DFT results

SnGeO2 [P4/nmm], -1.5% biaxial strain in the (001) plane | rVV10 | lowest optical phonon at the zone centre (negative if imaginary): 43.78 cm⁻¹
Mo3S8Ta [P-6m2, #187] | GFN1-xTB (tight binding) | lowest optical phonon at the zone centre (negative if imaginary): 12.82 cm⁻¹
barium antimonate [P-31m, #162] | PBEsol | lowest optical phonon at the zone centre (negative if imaginary): 90.92 cm⁻¹ | mean electronic relative permittivity: 3.488 | long-wavelength refractive index (mean over directions): 1.868 | birefringence (extraordinary less ordinary index): -0.146
Ga3GdO6 [C2/m, #12] | PBE | lowest optical phonon at the zone centre (negative if imaginary): 66.79 cm⁻¹